Computed values

[r²SCAN+rVV10] a single Sb adatom on monolayer 1T-PtSe2, unreacted with the surface (remark: this method missed its lab check; the intact adatom is only metastable): binding energy against the free atom (positive if bound) = 0.62 eV
[PBEsol] a single Au adatom on β-Si3N4(10-10) with 4.5 NH2 and 4.5 NH per nm², unreacted with the surface (remark: the same calculation in r2SCAN+rVV10 missed its lab check; may include a change of the surface itself): binding energy against the free atom (positive if bound) = 1.22 eV
[HSE06+D3(BJ)//r²SCAN+rVV10] isolated Ti adatom on hydroxylated α-Al2O3(0001) with 15.3 bridging OH per nm², reacted surface configurations included (remark: the same calculation in r2SCAN+rVV10 missed its lab check; includes the adatoms' reaction with the surface's H; it reacts with the surface, and a lower structure may well be missing): binding energy against the free atom (positive if bound) = 5.82 eV